First-principles data

Within PBEsol on r2SCAN+rVV10 geometries, a shorted capacitor of wurtzite Al0.67Sc0.33N (0001) between Co(0001) electrodes (8 cation planes thick, ordered alloy with zigzag chains of the rarer cation, hcp Co strained to fit the film, abrupt single-domain model) (remark: the same calculation in HSE06 missed its lab check; an electrode reconstructed) is found to have an electron barrier height for polarization directed away from the interface of 1.19 eV, an electron injection barrier at the electrode to which the polarization points of 1.27 eV, an E_F − E_V at the interface that the polarisation points away from of 1.63 eV and a hole barrier height for polarization directed toward the interface of 1.55 eV.
Within RPBE ΔSCF on r2SCAN+rVV10 geometries, a surface Si atom (bonded to 4 Ni and Si, and to Al of the adsorbate; 0.2 Å above the adsorbate-free surface's top heavy atom) beside intact adsorbed AlMeCl2 on bare, unpassivated NiSi(010) (space group No. 62, Pnma setting, b shortest) (adsorbed at an areal density of 0.89/nm²) (remark: its lab check passed, but had no case like this; the thin slab distorts; the surface is metastable, as it has a lower form; at best metastable, as a reacted form is lower) is found to have a Si 2p3/2 core-level binding energy relative to E_F (calibrated against one experimental peak) of 98.98 eV and a Si 2p3/2 core-level shift with respect to the substrate line of -0.70 eV.
the gas-phase reaction Ru(C2H5)Cp(CO)2 + SiH(OSiH3)3 → RuH(C2H5)(CO)2 + Si(OSiH3)3(cyclo[CHCHCHCHCH]) (second reactant: a molecular model of a hydride; surface modeled: silica) was studied in PW6B95-D3(BJ)//ωB97X-D3(BJ) (ωB97X-V for some structures) (remark: not checked against measurements), where its H(products) − H(reactants) at 298 K equals 157.4 kJ/mol.
An O atom (bonded to 2 Ga and 2 Zn at 1.82 to 2.50 Å) in Ga-Zn-O in the amorphous phase (Ga:Zn at. ratio 1:5) (quenched, defect-free, sample ID 7) was studied in DFT-r2SCAN (remark: such values missed their lab check; a learned potential made the glass; the sign means little, as η is near 1), where its C_Q(¹⁷O) equals -3.40 MHz and its EFG tensor asymmetry equals 0.99.
A Ga atom (bonded to 4 O; 3.76 Å from the defect) at interstitial H (charge -1; as a hydroxyl; nearest metals Ga at 2.4 Å, Ga at 2.5 Å, Ga at 2.6 Å, Ga at 2.6 Å and Ga at 2.9 Å) in Ga-Zn-O in the amorphous phase (Ga:Zn at. ratio 5:1) was studied in DFT-r2SCAN (remark: such values missed their lab check; a learned potential made the glass; metals trap two of the electrons; includes a lasting rearrangement of the glass), where its quadrupole interaction constant C_Q of the ⁷¹Ga nucleus equals 16.0 MHz and its EFG tensor asymmetry equals 0.79.
Within HSE06 at r2SCAN's lattice, the N_Te–V_Te center in sphalerite ZnTe (q = +1, point group Cs) (remark: the structure may be metastable in r2SCAN; further local modes may be missing) is found to have an average distance between the defect N and its 4 neighbouring Zn atoms in a supercell of 64 lattice sites sampled at a single k-point of 1.978 Å.
Within LAK on r2SCAN geometries, an O atom (bonded to 2 Ga and 1 Zn; 3.55 Å from the defect) at an O vacancy with one H 2.5 Å away (charge -1; as H on metal; the missing O was bonded to 1 In and 2 Zn; the metals nearest to the vacant site are Zn at 1.2 Å, In at 1.9 Å, Zn at 2.8 Å, Ga at 3.1 Å and Ga at 3.4 Å) in low-density a-InGaZnO4 (ρ = 5.24 g/cm³) (remark: such values missed their lab check; a learned potential made the glass; metals trap two of the electrons, and in HSE06 such forms are almost never as stable as charge +1) is found to have a C_Q(¹⁷O) of 5.43 MHz.
An O atom (bonded to 4 In; 2.46 Å from the defect) at an O vacancy holding one H (charge +1; as H on metal; the missing O was bonded to 4 In; nearest metals In at 2.0 Å, In at 2.4 Å, In at 2.4 Å, In at 2.9 Å and In at 3.4 Å) in In-Zn-O in the amorphous phase (In:Zn at. ratio 5:1) was studied in HSE06 on r2SCAN geometries (remark: such values missed their lab check; a learned potential made the glass; the sign means little, as η is near 1), where its C_Q(¹⁷O) equals -1.92 MHz.
the reaction Cu(acac)2* → Cu(CH3C(O)CHC(CH2)O)(acac)* + H* on Al-terminated θ-CuAl2(001) precovered with 16.4 H per nm² (1.83 nm² cell, acac: acetylacetonate) was studied in rev-vdW-DF2 (remark: this method missed its lab check on clean surfaces' barriers; the barrier may be too high, as the path starts above the reactants' lowest state; the surface itself rearranges; the layer rearranges into a higher form than its reference, and a lower one may exist; may include a further rebuilding of the surface; the clean surface was searched harder than the layer; it binds differently on the clean surface), where its difference in gas-referenced transition-state energy between the covered and clean surfaces (covered − clean) equals 1.14 eV.
Within harmonic transition-state theory on rev-vdW-DF2, the reaction Ir(EtCp)(cod)* + O* → Ir(cyclo[CCH2CH2CHCHCH2CH2CH])(EtCp)* + OH* on Ir(100) (cod: 1,5-cyclooctadiene) (remark: this method missed its lab check on barriers; an adsorbate's ring lies on the surface, and has nearly left its metal) is found to have a base-10 logarithm of the per-site reverse rate constant in s⁻¹ at 300 °C and unit coverages of -32.6.
Within DLPNO-CCSD(T)/CBS//B3LYP-D4 plus ωB97M-V/SMD solvation, the aqueous cleavage of the Si-O bond of SiH2(GeH3)-OH (a cluster model of SiGe) by HF (3 further explicit waters, etchant at 1 mol/L, associative path) (remark: this method missed its lab check) is found to have a complexation free energy at 25 °C (reactant complex minus separated reactants) of 24.9 kJ/mol, a Gibbs free energy at 25 °C of adduct intermediate Int1 referenced to the infinitely separated reactants of 71.2 kJ/mol, a G(INT2, adduct) − G(separated reactants) at 25 °C of 11.6 kJ/mol and a ΔG(separated reactants → product complex) at 25 °C of 11.8 kJ/mol.
Within r2SCAN+rVV10 on r2SCAN geometries, interstitial W in amorphous HfAl2O5 (q = +1, midgap Fermi level, mean over the most stable site in each supercell) (remark: not checked against measurements; a learned potential made the glass; the glass settled further in some cells) is found to have a dissolution energy relative to bulk W of 4.07 eV and a dissolution energy with respect to a free W atom of -4.28 eV.
Within RPBE, Zn ad-cluster of 4 atoms on Rh(111) (putative global minimum, unreacted with the surface) (remark: the same calculation in r2SCAN+rVV10 missed its lab check; a larger cell may hold a lower, longer shape) is found to have an E_b = [n E_adatom/slab − E_cluster/slab − (n − 1) E_slab]/n of 0.06 eV, a single-atom removal energy, referenced to an isolated adatom on the surface of 0.07 eV, an energy per metal atom referenced to the bulk phase of the metal of -0.55 eV, an E_b = (E_slab + n E_atom − E_cluster/slab)/n of 1.29 eV and a fragmentation energy into adsorbed clusters of 2 and 2 atoms of 0.17 eV.
An O atom (bonded to 2 In and 2 Zn; 4.00 Å from the defect) at interstitial H (charge +1; as a hydroxyl; nearest metals In at 2.6 Å, In at 2.6 Å, In at 2.7 Å, In at 2.7 Å and In at 2.8 Å) in amorphous 5:1:3 indium-gallium-zinc oxide was studied in DFT-r2SCAN (remark: not checked against measurements; a learned potential made the glass; without the cell's charged background, about 0.2 eV higher per unit of positive charge; with the core hole its sign may differ), where its O 1s XPS binding energy shift (initial-state approximation) referenced to the mean of all O sites in the defect-free film equals 0.00 eV and its initial-state contribution to the O 1s binding energy shift, referenced to the same atom with no defect present equals 0.06 eV.
the gas-phase protolysis Al(NH2)Cl2 + NH3 → Al(NH2)2Cl + HCl was studied in ωB97X-D3(BJ), where its Al–N internuclear separation for the new bond in the first-listed product equals 1.76 Å, its Mayer bond order of the new Al-N bond in the first product equals 1.23, its Hirshfeld charge of Al in the first product equals 0.58 e, its distance between the newly bonded H and Cl atoms in the second product equals 1.28 Å and its Mayer bond order of the second product's new hydrogen–chlorine bond equals 0.99.
Within DFT-PBEsol, Co (Fm-3m) (in tension along [110], other stresses relaxed) is found to have an effective elastic modulus of the slowest sound wave at tensile strain ε = 5% of 42.1 GPa.